Formula	Space group	Case	Theory	Remark	Result
InGaZnO4 with an amorphous structure	-	O atom (bonded to 2 In and 2 Zn; 2.63 Å from the defect) at an O vacancy holding two H (charge 0; as two H on metals; the missing O was bonded to 1 In and 2 Ga; nearest metals Ga at 2.0 Å, Ga at 2.0 Å, In at 2.4 Å, Zn at 2.9 Å and Zn at 3.0 Å)	LAK on r2SCAN geometries	such values missed their lab check; a learned potential made the glass	oxygen-17 quadrupolar coupling C_Q 1.56 MHz
In-Ga-Zn oxide (amorphous, 1:3:2 metal atomic ratio)	-	O atom (bonded to 2 Ga and 2 Zn at 1.87 to 2.42 Å), no defects, quench #5	HSE06 on r2SCAN geometries	such values missed their lab check; a learned potential made the glass	oxygen-17 quadrupolar coupling C_Q 3.38 MHz
p(2×2) asymmetric-dimer reconstruction of clean Si(100)	-	Cl atom (bonded to Si of the surface) of reacted SiH2Cl2 (split into ClH2Si (on Si) and Cl (on Si)), θ = 0.85 nm⁻²	HSE06 ΔSCF on r2SCAN+rVV10 geometries	not checked against measurements; other products may be lower	Cl 2p3/2 XPS chemical shift referenced to the Cl atom bonded to Si in the free SiH2Cl2 molecule -2.43 eV
BeNi	Pm-3m, No. 221	-	TASK	not checked against measurements; the lattice has imaginary phonons at 295 K in one or more functionals	ρ₀λ figure of merit in the constant-mean-free-path approximation 7.37 ×10⁻¹⁶ Ω m²
MgO	Fm-3m, No. 225	primary Mg recoil, PKA bonded to 6 O, 184-atom supercell, T = 0 K, recoil about 3° off [100] and 3° from the direction to a bonded neighbor, impact parameter 0.1 Å with the O atom 2.1 Å ahead, single trajectory at a PKA energy of 117 eV	r2SCAN molecular dynamics	-	recoil atom kinetic energy after 3.33 fs 93.58 eV; recoil atom kinetic energy after 4.49 fs 56.70 eV; recoil atom kinetic energy after 6.68 fs 10.20 eV; recoil atom kinetic energy after 10.02 fs 4.00 eV; recoil atom kinetic energy after 15.38 fs 2.23 eV; recoil atom kinetic energy after 22.8 fs 1.09 eV
clean Ru(0001) surface	-	reaction RuO4 → RuO3* + O* at a full inhibitor layer of pyridine (bound by pyridine → pyridine*; 2.5 per nm²), 1.57 nm² of surface per supercell	r2SCAN+rVV10	an unconfirmed saddle; other bonds change too	Bader atomic charge of the O atom taking part in the reaction, at the transition state -0.92 e
SiO2-capped Si0.75Ge0.25(001) pseudomorphically strained to silicon	-	interstitial H (charge -1; 3.4 Å into the Si0.75Ge0.25 from the interface; nearest its centre are H at 0.0 Å, Si at 1.6 Å and Si at 2.4 Å) in a stack	PBEsol on HSE06 geometries	atoms' shifts narrowly missed their lab check; one small model of the interface; the alloy is an ordered stand-in	defect-induced Si 2p core-level binding-energy shift without final-state effects, for an individual atom 1.6 Å from the defect centre -0.51 eV; defect-induced Si 2p core-level binding-energy shift without final-state effects, for an individual atom 2.4 Å from the defect centre -0.34 eV; defect-induced Si 2p core-level binding-energy shift without final-state effects, for an individual atom 2.5 Å from the defect centre -0.32 eV; defect-induced Ge 2p core-level binding-energy shift without final-state effects, for an individual atom 2.6 Å from the defect centre -0.31 eV; defect-induced Si 2p core-level binding energy shift (initial-state approximation, mean of 2 atoms at 2.6 Å from the defect centre) -0.46 eV; defect-induced ΔEB(Si 2p) (initial state, one atom 2.8 Å from the defect center, lower of 2 distinct values there) -0.40 eV
pristine anatase TiO2(101)	-	N atom (in C2H6N; bonded to 2 C, and to Ti of the surface) of the adsorbed product of the step Hf(NMe2)4 → Hf(NMe2)3* + NMe2*, θ = 0.86 nm⁻²	HSE06 ΔSCF on r2SCAN+rVV10 geometries	its lab check passed, but had no case like this; the product may have lower forms	EB(N 1s) (adsorbate-free surface E_vac = 0, calibrated to one experimental line) 402.92 eV